formula; space group; method; effective mass of electrons [m₀]
HfPb2GeO8; Immm; TASK; 0.25